First-principles data

tetragonal Mo7Tc in #123 by anisotropic Eliashberg theory in PBEsol → critical temperature within the anisotropic Migdal–Eliashberg formalism 10.0 K
B2 TiPt by r²SCAN → formation energy per atom -0.8 eV atom⁻¹
rhombohedral gallium(II) sulfide (GaS) in #166 by HSE06+D3 → net magnetic moment μ 0.0 μB/atom
Hf3GeO8 in I-42m by r²SCAN (remark: without LO-TO splitting) → ω_max(Γ) 771 cm⁻¹
orthorhombic KU2P3O14 in #60 by r²SCAN → ε∞ (r2SCAN) 2.79
PbZrO3 in R-3 by HSE06+D3 → theoretical minimum direct band gap 4.62 eV, density ρ 7.14 g/cc, formation energy with respect to competing phases 91 meV/atom; vs measured: PbZrO3 (Pbam): density 8.3 g/cm³
Fe6RhSi in P4/mmm, (001) surface by r²SCAN → surface formation energy 2.1 J m-2
defect chalcopyrite cadmium gallium selenide by r2SCAN+rVV10 → density ρ 5.28 g/cc, formation energy with respect to competing phases -18 meV/atom, cohesive energy Ec 3.33 eV atom⁻¹; vs measured: density 5.32 g/cm³ (defect chalcopyrite)